compound	space group	method	result
Y$_2$Mg$_3$In$_3$	Pmmm, orthorhombic	r2SCAN	width of hyperbolic range 0.00 eV; mean interband ε2 from 800 to 2500 nm 28
Ba$_2$ZnUSe$_5$	Cmc2$_1$, orthorhombic	r2SCAN+rVV10	sizes of spin moments (with spin-orbit coupling, U) 1.84 μB
V$_2$RhPd	P4/mmm, tetragonal	r2SCAN	mean Bader charge (V) 1.00 e; mean Bader charge (Rh) -1.07 e; mean Bader charge (Pd) -0.92 e
Ba2HCl2F	P4/nmm	r2SCAN	mean Bader charge (Ba) 1.60 e; mean Bader charge (H) -0.70 e; mean Bader charge (Cl) -0.82 e; mean Bader charge (F) -0.85 e
Hf$_4$ZrRh$_5$	P4/mmm, tetragonal	r2SCAN	colour CIELAB (L*) 70; colour CIELAB (a*) 11; colour CIELAB (b*) 12; colour CIELAB (C*) 16
SrPbSn2Se4	P2/m	r2SCAN+rVV10	volume 28.5 Å³/atom
PuF$_4$	Fmmm, orthorhombic	r2SCAN+rVV10	electron density of states mass 15 m_e; effective density of conduction states at 300 K 1.5e+21 per cm³; distance to the next conduction band of its spin 0.01 eV; hole mass 7.9 m_e; hole density of states mass 12 m_e; effective density of valence states at 300 K 9.8e+20 per cm³
HfZrRh	Cmcm, orthorhombic	r2SCAN	field gradient Vzz (Hf) 6.62 ×10²¹ V/m²; field gradient's asymmetry (Hf) 0.15; quadrupole coupling size (Hf) 540 MHz; highest NQR line (Hf) 115 MHz; field gradient Vzz (Zr) 3.51 ×10²¹ V/m²; field gradient's asymmetry (Zr) 0.08
Ag$_2$Au$_2$Al	Cmc2$_1$, orthorhombic	r2SCAN	nearest neighbours (Au–Al) 2.65 Å; nearest neighbours (Ag–Al) 2.72 Å; nearest neighbours (Ag–Au) 2.78 Å
RbTl2Br4	P2/m	HSE06	theoretical least direct gap 0.75 eV; theoretical band gap with spin-orbit coupling 0.58 eV
La$_2$Ni$_5$Zn$_5$	Pmmm, orthorhombic	r2SCAN	electrons per atom (filled shells, La 5d) 2.7; band centre from the Fermi level (filled shells, La 5d) -2.56 eV; electrons per atom (filled shells, La 4f) 0.2; band centre from the Fermi level (filled shells, La 4f) -1.83 eV; electrons per atom (filled shells, Ni 3d) 9.0; band centre from the Fermi level (filled shells, Ni 3d) -1.72 eV
La$_2$Pd$_6$Ga	R$\bar{3}$m, rhombohedral	r2SCAN	absorption of a small sphere in water (400 to 700 nm) 14 μm²/μm³; absorption of a small sphere in water (700 to 1350 nm) 6.3 μm²/μm³